Simulation summary

r²SCAN+rVV10 run on polar orthorhombic (Pca21) HfO2 with Sn on 25% of the cation sites, stress-free, one quasi-random Hf24Sn8O64 cell, uniform polarization reversal with oxygen crossing the cation planes, through Pbcm finished: volume per cation site (at the transition state) = 32.36 Å³, calculated band gap (at the transition state) = 3.6 eV
r²SCAN with HSE06 band edges run on HfO2 (space group P42/nmc), Nb on Hf's site (remark: this method missed its lab check) finished: highest stable charge = 1 e, lowest stable charge = -1 e
rev-vdW-DF2 run on Mo(OH)* on Mo(321) (remark: some starts fell apart, so it may be short-lived) finished: net Bader charge on the adsorbate = -0.54 e, work function change on adsorption (one adsorbate per 1.11 nm²) = -0.45 eV, highest harmonic wavenumber of the adsorbate = 3605 cm-1
optB88-vdW//rev-vdW-DF2 run on conversion of Ni(CH3CH(CH3)NCHCNCH(CH3)CH3) to Ni plus CH3CH(CH3)NCHCNCH(CH3)CH3 (all adsorbed) on a NiSi2(111) slab terminated by Si atoms (remark: the same calculation in rev-vdW-DF2 missed its lab check; no saddle, as the path falls straight to the products) finished: energy of the proposed path's top above the adsorbed reactant = 0.57 eV
RPBE//r²SCAN+rVV10 run on hydroxylated wurtzite ZnO(0001), with 5.6 bridging OH per nm², etch step *Zn + *OH + HBr(g) → *Zn-Br + H2O(g) (HBr turning OH into H2O), in-plane cell area of 1.08 nm² (remark: not checked against measurements; a better way to the gas may need less; the polar slab has an unscreened field) finished: desorption energy of the gaseous product = 0.61 eV
r²SCAN+rVV10 run on α-cristobalite SiO2(101) with 4.9 Q3 silanols (single Si-OH) per nm², reaction Ge-O-H* + Hf(NMe2)4 → Ge-O-Hf(NMe2)3* + HNMe2 (next cycle's ligand exchange; following O-H* + GeCl4 → O-GeCl3* + HCl and then O-GeCl3* + H2O → O-GeCl2(OH)* + HCl and then O-GeCl2(OH)* + H2O → O-GeCl(OH)2* + HCl and then O-GeCl(OH)2* + H2O → O-Ge(OH)3* + HCl; the grafted Ge is bonded to one O of the surface), surface supercell of 1.63 nm² (remark: this method missed its lab check on barriers; a barrierless path may exist; a lower path may exist) finished: activation barrier (from the adsorbed state) = 0.26 eV, transition-state energy (relative to the separated reactants) = -1.29 eV, reverse barrier (from the adsorbed products) = 0.06 eV
LAK on r²SCAN geometries run on amorphous In-Ga-Zn oxide (In:Ga:Zn = 5:1:6), In atom (neighbours O at 2.11, 2.13, 2.14, 2.14 and 2.33 Å; nearest metal Zn at 3.02 Å; 5.2 Å from the defect) at an O vacancy (charge +1; the missing O was bonded to 2 In and 1 Ga; nearest metals Ga at 1.6 Å, In at 2.0 Å, Zn at 3.2 Å, Zn at 3.3 Å and In at 3.3 Å) (remark: a learned potential made the glass; this form is never the stable one in HSE06) finished: net s spin on the atom (in its PAW sphere) = 0.001 electrons, net p spin on the atom (in its PAW sphere) = 0.002 electrons, net d spin on the atom (in its PAW sphere) = 0.001 electrons
r²SCAN+rVV10 run on a 5-atom Ir cluster on bare AlN(10-10), lowest form found, unreacted with the surface (remark: this method missed its lab check; a larger cell may hold a lower, longer shape) finished: binding energy per atom against isolated adatoms (positive if bound) = 1.63 eV, energy to detach one atom as an isolated adatom = 2.00 eV, energy per atom relative to the bulk metal = 2.11 eV, binding energy per atom against free atoms (positive if bound) = 5.47 eV, energy to split into adsorbed clusters of 3 and 2 atoms = 1.84 eV
GGA-PBEsol run on hydroxylated α-Al2O3(0001) slab bearing 15.3 bridging OH per square nanometer of surface, band of the antisymmetric deformation of CH3 bonded to N (mixed with the antisymmetric deformation of CH3 bonded to Si; 4 modes per cell) at the reacting site after the step O-H* + SiMe2(NMe2)2 → O-SiMe2(NMe2)* + HNMe2, simulation cell of 1.4 nm² (remark: not checked against measurements; the product may have lower forms) finished: infrared intensity (per cell, field normal to the surface) = 15 km/mol
HISS run on O vacancy near the interface of SiO2 on the polar faces of GaN, a-SiO2/GaN(0001) Ga-face, interface 1, 2.5 Å into the a-SiO2, site bonded to 2 Si (remark: one site in one model; a metastable level in HSE06; the same calculation in HSE06 missed its lab check) finished: transition level above valence band of GaN (+1/0) = 1.30 eV
rev-vdW-DF2//r²SCAN+rVV10 run on Cu2O(100) with a bridging OH density of 5.6 nm⁻², as a model of the native oxide on Cu, reaction O-[C4H12NSi]* + Ru(EtCp)2 → O-Ru(EtCp)* + [C4H12NSi]EtCp (Ru(EtCp)2 = bis(ethylcyclopentadienyl)ruthenium) at a full inhibitor layer of bis(dimethylamino)dimethylsilane (bound by SiMe2(NMe2)2 + H* → SiC4H12N* + C2H7N; 1.4 per nm²), supercell area of 1.43 nm² (remark: not checked against measurements; from a constrained structure, not a true saddle) finished: transition-state energy (relative to the separated reactants) = 3.70 eV, activation barrier (from the adsorbed state) = 4.39 eV
HSE06 on r²SCAN geometries run on amorphous In-Zn oxide (In:Zn = 2:1), O atom (bonded to 3 In and 1 Zn; 3.11 Å from the defect) at an O vacancy (charge +2; the missing O was bonded to 3 In and 1 Zn; nearest metals Zn at 1.9 Å, In at 2.3 Å, In at 2.6 Å, In at 2.7 Å and In at 3.2 Å) (remark: such values missed their lab check; a learned potential made the glass) finished: quadrupole coupling C_Q of ¹⁷O = -2.53 MHz
optB88-vdW//r²SCAN+rVV10 run on clean TiN(100) surface, reaction Mo(PhEt)2 → Mo(PhEt)* + PhEt* (Mo(PhEt)2 = bis(ethylbenzene)molybdenum) at a full inhibitor layer of bis(dimethylamino)dimethylsilane (bound by SiMe2(NMe2)2 → SiC4H12N* + C2H6N*; 1.1 per nm²), supercell area of 1.78 nm² (remark: not checked against measurements; a structure isn't fully relaxed; from a constrained structure, not a true saddle) finished: transition-state energy (relative to the separated reactants) = 3.57 eV, shift of the transition-state energy by the inhibitor (inhibited less uninhibited surface, each at its best site) = 3.73 eV
r²SCAN + T-matrix and Boltzmann transport run on InAs (indium arsenide), Sb incorporated on the In sublattice, defects of charge +2 at 1 × 10²⁰ cm⁻³, no scattering by free electrons or holes (remark: this method missed its lab check on dopants that give free carriers; the host's gap nearly or wholly closes in this functional) finished: mean phonon-defect scattering rate from the mass change alone (0.5 THz) = 0.00024 ns⁻¹, mean phonon-defect scattering rate from the mass change alone (1 THz) = 0.0076 ns⁻¹, mean phonon-defect scattering rate from the mass change alone (1.5 THz) = 0.18 ns⁻¹, mean phonon-defect scattering rate from the mass change alone (2 THz) = 0.17 ns⁻¹
ωB97M-V//ωB97X-D3(BJ) run on gas-phase dissociation MoO2(OMe)⁻ → MoO(OMe)⁻ + O (remark: not checked against measurements) finished: dissociation energy at 0 K = 7.03 eV
HSE06 + Boltzmann transport with a constant mean free path run on Ca2Rh5B4 (space group Fmmm), r2SCAN structure, axes a < b < c (remark: not checked against measurements) finished: transverse orbital magnetoresistance Δρ/ρ (averaged over three axes, with field times mean free path at 100 T nm) = 1.5 %, transverse orbital magnetoresistance Δρ/ρ (averaged over three axes, with field times mean free path at 1000 T nm) = 38 %, longitudinal orbital magnetoresistance Δρ/ρ (averaged over three axes, with field times mean free path at 100 T nm) = 0.84 %, longitudinal orbital magnetoresistance Δρ/ρ (averaged over three axes, with field times mean free path at 1000 T nm) = 21 %
rev-vdW-DF2//r²SCAN+rVV10 run on rearranged form of bare β-Si3N4(0001), after replacing 2 N by 3 O at 1.3 places per nm², reaction 2 N(surface) + 3/2 O2(g) → 3 O(surface) + N2(g), cell area 1.50 nm² (remark: not checked against measurements; a rebuilt layer, which a real surface needn't reach; its edge-sharing tetrahedra may be unusually reactive) finished: mean reaction energy (from zero up to this coverage) = -10.30 eV
rev-vdW-DF2 run on AlI4 adsorbed on Al-terminated Al3Ta(110) (remark: a bond is so stretched that an adsorbate may be little more than its pieces; some starts fell apart, so it may be short-lived) finished: net Bader charge on the adsorbate = -1.58 e, work function change on adsorption (one adsorbate per 1.4 nm²) = 0.78 eV, highest harmonic wavenumber of the adsorbate = 292 cm-1
DFT-LDA run on anatase TiO2 with 1 Hf for Ti in 8 formula units, (101) film at 0% biaxial strain, space group P-42m, the ideal anatase cell's axes, single domain at 0 K and fixed strain (remark: the same calculation in r2SCAN+rVV10 missed its lab check) finished: mean static permittivity = 48.4, static permittivity normal to the film = 55.6, static permittivity along a = 60.4, static permittivity along b = 60.3, static permittivity along c = 24.6
r²SCAN-D4/SMD//B3LYP-D4 run on Si-Cl hydrolysis (aq., H3PO4-assisted, Si(SiH3)3-Cl cluster for post-halogen-etch Si), with 3 extra explicit water molecules and 1 M etchant, via an associative route (remark: this method missed its lab check) finished: Gibbs energy of the reactant complex relative to the separated reactants (25 °C) = 35.5 kJ/mol, Gibbs energy of the first transition state relative to the separated reactants (Si-O forms, 25 °C) = 44.7 kJ/mol, Gibbs energy of the intermediate relative to the separated reactants (adduct, 25 °C) = 41.7 kJ/mol, Gibbs energy of the second transition state relative to the separated reactants (Si-Cl breaks and H transfer, 25 °C) = 34.6 kJ/mol, Gibbs energy of the product complex relative to the separated reactants (25 °C) = -3.8 kJ/mol
B3LYP-D4/C-PCM run on TS2 for cleavage of the Ga–As bond of the GaAs model cluster Ga(OH)2(H2O)-AsH2 by HCl in water, 3 further explicit waters, etchant at 1 mol/L, its parts already together, direct path with no adduct; at this point: Ga-Cl forms and Ga-As breaks finished: Ga-As distance (bond to the leaving group) = 2.530 Å, magnitude of the imaginary frequency = 86 cm-1, Ga-Cl distance (forming bond) = 2.917 Å, angle between the forming bond and the bond to the leaving group = 176 degrees
rev-vdW-DF2 run on Cl-covered Si(001)-2×1, band of the Ge-Cl stretch of Cl bonded to Ge (one mode per cell) at the reacting site before the step H(g) + Cl* → HCl(g) (at a surface Ge atom next to Ge), 2.4 nm² cell (remark: not checked against measurements) finished: infrared intensity (per cell, field normal to the surface) = 7.5 km/mol
ωB97M-V//ωB97X-D3(BJ) run on gas-phase dissociation RuMe(CO)2⁻ → Ru(CO)2 + CH3⁻ (remark: not checked against measurements; unsure, as CCSD(T) disagrees) finished: dissociation energy at 0 K = 4.00 eV
transition-state theory on HSE06-D3(BJ)//r²SCAN+rVV10 run on Co native oxide surface model: wurtzite CoO(0001), 5.7 OH/nm², all bridging, HfCl4 adsorbed on a full inhibitor layer of aniline (bound by aniline + OH* → C6H6N* + H2O; 3.6 per nm²), less one molecule per cell,, supercell area of 1.40 nm² (remark: not checked against measurements; with estimated vibrations) finished: Arrhenius activation energy of molecular desorption (250 °C) = 2.88 eV, log10 of the rate constant of molecular desorption in s⁻¹ (150 °C) = -16.4, log10 of the rate constant of molecular desorption in s⁻¹ (250 °C) = -9.9, log10 of the rate constant of molecular desorption in s⁻¹ (350 °C) = -5.4
r²SCAN run on hcp Ru(0001) / 7.3 N atoms per nm² / CsCl-type NiAl(110) junction, bottom-up, matched 13:7 in-plane cells, ≤ 1.1% lattice strain, aligned close-packed directions (remark: this method missed its lab check; an idealized interface; the parted faces rebuild; a lower structure may exist) finished: work of separation (at the weakest cut) = 2.58 J/m²
rev-vdW-DF2 run on Ag_W defect 5.1 Å beneath the Si-terminated surface of tetragonal WSi2(112) (remark: this method missed its lab check on pure metals) finished: substitution energy (Ag taken from solid Ag, W returned to solid W) = 3.11 eV
r²SCAN run on polar orthorhombic (Pca21) Hf0.5Zr0.5O2 with V on 12.5% of the cation sites and N on 6.25% of the anion sites, stress-free, one quasi-random Hf14Zr14V4O60N4 cell, uniform polarization reversal through the tetragonal structure (remark: not checked against measurements; the tetragonal structure is distorted) finished: switching barrier = 67.8 meV per formula unit, energy of the reversed state relative to the start, with the dopants left in place = 34.5 meV per formula unit, spontaneous polarization (half the charge switched along c) = 34.3 μC/cm²
scalar-relativistic LDA run on isolated neutral Mn–Ag atom pair, lowest state found, E(AB) − E(A) − E(B) (remark: not checked against measurements) finished: interaction energy (0.6 Å apart) = 1017.7 eV, interaction energy (0.7 Å apart) = 560.1 eV, interaction energy (0.8 Å apart) = 325.5 eV, interaction energy (0.9 Å apart) = 197.9 eV, interaction energy (1 Å apart) = 123.9 eV, interaction energy (1.1 Å apart) = 79.20 eV
r²SCAN run on non-crystalline In–Ga–Zn oxide with [In]:[Ga]:[Zn] = 3:2:1, In atom (bonded to 5 O at 2.00 to 2.58 Å), quenched structure 1, no defects (remark: such values missed their lab check, which had only other elements; a learned potential made the glass) finished: quadrupole coupling C_Q of ¹¹⁵In = -340 MHz, field-gradient asymmetry η = 0.23
r²SCAN run on amorphous Ga-Zn-O with Ga:Zn = 2:1, O atom (bonded to 2 Ga and 1 Zn; 3.95 Å from the defect) at an O vacancy holding one H (charge +1; as H on metal; the missing O was bonded to 2 Ga and 1 Zn; nearest metals Ga at 1.8 Å, Zn at 2.0 Å, Ga at 2.5 Å, Zn at 3.1 Å and Ga at 3.3 Å) (remark: such values missed their lab check; a learned potential made the glass) finished: quadrupole coupling C_Q of ¹⁷O = 6.09 MHz, field-gradient asymmetry η = 0.42
ωB97M-V/SMD//B3LYP-D4 run on cleavage of the B–O bond by aqueous HF2⁻ in the B(OH)2-OB(OH)2 cluster model of B2O3, with 3 extra explicit water molecules and 1 M etchant, via an associative route (remark: this method missed its lab check; the change with temperature is unreliable) finished: Gibbs energy barrier at 80 °C (largest rise from the reactants or any minimum reached first) = 58.4 kJ/mol, log10 of the Eyring rate per bond in s⁻¹ (80 °C, 1 mol/L of etchant) = 4.2
rev-vdW-DF2 run on elementary step CH3NH* → CH3* + NH* on RhAl(110) with mixed Al/Rh termination finished: C-N distance in the transition state (breaking bond) = 2.01 Å, magnitude of the transition state's imaginary frequency (rigid slab) = 587 cm-1, net Bader charge on the adsorbate in the transition state = -1.10 e, zero-point correction to the forward barrier = -0.16 eV